Compound  Symmetry  Case  Method  Remark  net magnetic moment of the simulation cell (spin only) [μ_B]  Highest spin magnetic moment among all atomic sites [μ_B]
CN7Si6  P-3  distant dopant pair  LDA  doubtful: the moment doesn't fit the electron count, so bands are partly filled on this k-mesh  1  0.187
Ge3N8Si3  R3  antimony on the germanium site (Sb_Ge), 1/6 substitution  LDA  doubtful  0.185  0.035
GeSi2N4  Cc  neutral N vacancy (site 3 of 4), 28-atom cell  LDA  doubtful: the moment doesn't fit the electron count, so bands are partly filled on this k-mesh  0.845  0.154
Al3AsSb2  P3m1  neutral antimony vacancy (V_Sb) (site 4 of 4), 36 atoms/cell  PBE  doubtful: the moment doesn't fit the electron count, so bands are partly filled on this k-mesh  0.880  0.215
O3SeSn2  R-3m  phosphorus on the selenium site (P_Se), 1/4 substitution  LDA  -  1  0.246
InGaAl2P4  P3m1  neutral P vacancy (next to 3 Al and 1 Ga), 32-atom cell  HSE06  doubtful  0.500  0.040
α-germanium nitride  -  neutral germanium vacancy (V_Ge) (site 2 of 2), 28 atoms/cell  WC  -  3.996  0.332
CdMg2O5Zn2  R3m  neutral zinc vacancy (V_Zn) (site 1 of 2), 30 atoms/cell  revTPSS  -  1.986  0.377
MoSe4W  P-6m2  vanadium on the molybdenum site, biaxial ε_∥ = -1.6% on (0001), doping level 1/4  PBE  doubtful: the moment doesn't fit the electron count, so bands are partly filled on this k-mesh  0.555  0.295
lithium hexafluoroferrate  P-31m  neutral fluorine vacancy (V_F), 30 atoms/cell  LDA  -  14  3.997
O4SiSn  Cmmm  neutral tin vacancy (V_Sn), 24 atoms/cell  PBE  doubtful: the moment doesn't fit the electron count, so bands are partly filled on this k-mesh  1.358  0.215
Cd3HgS3Se  P3m1  neutral cadmium vacancy (V_Cd) (next to 4 S), 32 atoms/cell  LDA  doubtful: the moment doesn't fit the electron count, so bands are partly filled on this k-mesh  0.560  0.059
Mg3STe2  P3m1  Bi substituting for Te (site 1 of 2), 1 in 8  r2SCAN  doubtful: the moment doesn't fit the electron count, so bands are partly filled on this k-mesh  0.778  0.262
gallium arsenide  Cmc21  neutral arsenic vacancy (V_As), (10-10)-oriented, in-plane biaxial strain of +1%, supercell size 32 atoms  PBEsol  doubtful  0.133  0.010
lanthanum yttrium oxide  P3m1  titanium on the yttrium site (Ti_Y), 16.7% Ti-doped, under -1.2% (0001) epitaxial strain  AM05  -  1  0.459
Al2AsP  P3m1  neutral arsenic vacancy (V_As), (0001)-oriented, in-plane biaxial strain of +1.2%, supercell size 36 atoms  PW91  doubtful: the moment doesn't fit the electron count, so bands are partly filled on this k-mesh  0.718  0.034